[transition-state theory on optB88-vdW//r²SCAN+rVV10] OH-terminated amorphous HfO₂ (6.7 OH nm⁻²), reaction O-H* + Hf(NMe2)4 → O-Hf(NMe2)3* + HNMe2 (Hf(NMe2)4 = tetrakis(dimethylamido)hafnium) at a full inhibitor layer of benzoic acid (bound by PhCOOH + OH* → C7H5O2* + H2O; 5.0 per nm²), 1.19 nm² cell, gas at 10 Pa (remark: not checked against measurements; from a constrained structure, not a true saddle; one patch of a glass that a learned potential made; the final products' energy is unknown; with estimated vibrations): log10 of the net rate per site in s⁻¹ at 150 °C, ignoring competing reactions = -106.3, log10 of the net rate per site in s⁻¹ at 250 °C, ignoring competing reactions = -87.0, log10 of the net rate per site in s⁻¹ at 350 °C, ignoring competing reactions = -73.9
[transition-state theory on rev-vdW-DF2//r²SCAN+rVV10] bare W(110), reaction [C6H5N]H* + Mo(NMe2)4 → [C6H5N]Mo(NMe2)3* + HNMe2 (Mo(NMe2)4 = tetrakis(dimethylamido)molybdenum) at a full inhibitor layer of aniline (bound by aniline → C6H6N* + ½ H2; 2.7 per nm²), 1.48 nm² cell, gas at 10 Pa (remark: not checked against measurements; with estimated vibrations): log10 of the net rate per site in s⁻¹ at 150 °C, ignoring competing reactions = -14.8, log10 of the net rate per site in s⁻¹ at 250 °C, ignoring competing reactions = -13.1, log10 of the net rate per site in s⁻¹ at 350 °C, ignoring competing reactions = -12.0
[transition-state theory on r²SCAN+rVV10] clean (0001) surface of ruthenium, reaction [C2H4S2]H* + Hf(NMe2)4 → [C2H4S2]Hf(NMe2)3* + HNMe2 (Hf(NMe2)4 = tetrakis(dimethylamido)hafnium) at a full inhibitor layer of 1,2-ethanedithiol (bound by ethanedithiol → C2H5S2* + ½ H2; 3.2 per nm²), less one molecule per cell,, 1.57 nm² cell, gas at 10 Pa (remark: not checked against measurements; with estimated vibrations): base-10 logarithm of the product desorption rate constant in s⁻¹ at 250 °C = 11.1, log10 of the reactive sticking probability at 250 °C = -1.8
[optB88-vdW//r²SCAN+rVV10] pristine (100) surface of TiN, reaction RuO4 → RuO3* + O* at a full inhibitor layer of methanethiol (bound by MeSH → CH3S* + ½ H2; 6.2 per nm²), 1.78 nm² cell (remark: not checked against measurements; from a constrained structure, not a true saddle; includes a rearrangement of the surface): E_TS relative to the separated reactants = -4.58 eV, inhibitor-induced shift in transition-state energy (inhibited minus uninhibited surface, each at its best site) = 1.48 eV
[transition-state theory on ωB97M-V//r²SCAN+rVV10] dried amorphous SiO2, with strained, exposed Si and 1.4 free OH per nm², reaction HfCl4 → HfCl3* + Cl* at a full inhibitor layer of (dimethylamino)trimethylsilane (bound by SiMe3(NMe2) → SiC3H9* + C2H6N*; 0.7 per nm²), 1.45 nm² cell, gas at 10 Pa (remark: not checked against measurements; one patch of a glass that a learned potential made; the product can fall back, so it assumes a further step that takes 1 s; the slab has a lower form; with estimated vibrations): log10 of the net rate per site in s⁻¹ at 150 °C, ignoring competing reactions = 1.1, log10 of the net rate per site in s⁻¹ at 250 °C, ignoring competing reactions = 0.4, log10 of the net rate per site in s⁻¹ at 350 °C, ignoring competing reactions = -1.3
[rev-vdW-DF2//r²SCAN+rVV10] clean (111) surface of copper, reaction [C6H5N]H* + SiH2(NEt2)2 → [C6H5N]SiH2(NEt2)* + HNEt2 (SiH2(NEt2)2 = bis(diethylamino)silane) at a full inhibitor layer of aniline (bound by aniline → C6H6N* + ½ H2; 5.4 per nm²), less one molecule per cell,, 1.48 nm² cell (remark: not checked against measurements; a higher saddle may lie on the way; an unconfirmed saddle): E_TS relative to the separated reactants = 1.96 eV, reaction barrier from the adsorbed state = 2.50 eV
[rev-vdW-DF2//r²SCAN+rVV10] amorphous Si₃N₄ surface with 4.3 NH₂ nm⁻² and 4.3 NH nm⁻², bis(ethylcyclopentadienyl)ruthenium adsorbed on a full inhibitor layer of pinacolborane (bound by HBpin + H* → BC6H12O2* + H2; 1.7 per nm²), less one molecule per cell,, 1.16 nm² cell (remark: not checked against measurements; one patch of a glass that a learned potential made; the slab has a lower form): molecular adsorption energy, E(surface + molecule) − E(surface) − E(molecule) = -1.05 eV
[r²SCAN+rVV10] OH-terminated amorphous Al₂O₃ (7.2 OH nm⁻²), bis(acetylacetonato)dioxomolybdenum adsorbed on a full inhibitor layer of acetic acid (bound by AcOH + OH* → C2H3O2* + H2O; 5.4 per nm²), less one molecule per cell,, 1.11 nm² cell (remark: not checked against measurements; one patch of a glass that a learned potential made; the reference layer relaxed to a lower form; the slab has a lower form): molecular adsorption energy, E(surface + molecule) − E(surface) − E(molecule) = -1.20 eV